- CSi₅ in Cmc2₁: DFT-PBEsol lowest optical phonon frequency at Γ (imaginary shown as negative) -62.32 cm-1
- Cs₂ScAlTe₄ in C2: r2SCAN+D3(BJ) atomic volume 42 Å³/atom